r2SCAN meta-GGA gives Al<sub>C</sub> in minrecordite CaZnC<sub>2</sub>O<sub>6</sub> (1 in every 8 substituted) a unit-cell parameter a of 4.833 Å, a lattice parameter c of 16.03 Å, an average distance from the impurity site to the 3 nearest atoms of 1.760 Å and an atomic volume change ΔΩ/Ω<sub>0</sub> of 1.003 %.